DFT results

We ran r2SCAN+rVV10 on rescaled r2SCAN geometries on Br trapped at a vacancy in Pd in Fm-3m (vacancies in equilibrium, under 1 bar of Br2, if no compound forms) (remark: not checked against measurements; run without spin, though r2SCAN would give the crystal moments) and found that its log10 of the solubility in Br atoms per host atom (100 °C) is -17.2, its log10 of the solubility in Br atoms per host atom (400 °C) is -11.0 and its log10 of the solubility in Br atoms per host atom (800 °C) is -8.0.
When interstitial Br in TiSi in Pnma (Br takes a site of Si and pushes that atom out, under 1 bar each of HBr and H2, if no compound forms) is calculated with PBEsol on rescaled r2SCAN geometries (remark: not checked against measurements; the lowest interstitial has a host atom off its site, which may take a high barrier to reach; in the undisturbed crystal it would dissolve less, bind to vacancies more strongly and perhaps move faster; the small cell strains the interstitial, raising its energy), the log10 of the solubility in Br atoms per host atom (100 °C) is -93.6, the log10 of the solubility in Br atoms per host atom (400 °C) is -54.2 and the log10 of the solubility in Br atoms per host atom (800 °C) is -35.8.
When interstitial bromine (Br_i) in pentatitanium trisilicide in P63/mcm (at 1 bar Br2, assuming no compound formation) is calculated with DFT (r2SCAN) (remark: not checked against measurements), the log10 of the solubility in Br atoms per host atom (100 °C) is -3.2, the log10 of the solubility in Br atoms per host atom (400 °C) is -4.4 and the log10 of the solubility in Br atoms per host atom (800 °C) is -4.9.
When interstitial bromine (Br_i) in AlN2Ti in I41/amd (Br pushes one N aside and takes its lattice position, Br2 atmosphere at 1 bar, barring compound formation) is calculated with PBEsol on rescaled r2SCAN geometries (remark: not checked against measurements; the small cell strains the interstitial, raising its energy), the log10 of the solubility in Br atoms per host atom (100 °C) is -131.5, the log10 of the solubility in Br atoms per host atom (400 °C) is -75.1 and the log10 of the solubility in Br atoms per host atom (800 °C) is -48.9.
We ran PBEsol on rescaled RPBE geometries on the Br–vacancy complex in nickel in Fm-3m (1 bar Br2 atmosphere, ferromagnetic host with equilibrium vacancy content, ignoring any compound formation) (remark: not checked against measurements) and found that its log10 of the solubility in Br atoms per host atom (100 °C) is -33.0, its log10 of the solubility in Br atoms per host atom (400 °C) is -19.9 and its log10 of the solubility in Br atoms per host atom (800 °C) is -13.8.